First-principles data

Crystal & Space group & System & Theory & Result \\
\hline
Zr8C3N5 & Cm & Si substituting for C (site 2 of 3), 1 in 9 & PW91 & density of states within about 0.4 eV of the Fermi level 0.284 states/eV per atom \\
Ta-Nb-Mo compound Ta$_2$NbMo$_4$ & Fmm2 & tungsten replacing molybdenum (W$_\text{Mo}$) (site 3 of 4), 25% W & PBE & density of states within about 0.4 eV of the Fermi level 0.656 states/eV per atom \\
CuGaAl & F-43m & - & r2SCAN & density of states within about 0.4 eV of the Fermi level 0.262 states/eV per atom \\
fcc Co & - & substitutional nickel (Ni$_\text{Co}$), 12.5% Ni & revPBE & density of states within about 0.4 eV of the Fermi level 1.060 states/eV per atom; spin polarisation near the Fermi level -72.85 %; net spin moment of the cell 12.5 μB; largest spin moment on one atom 1.712 μB \\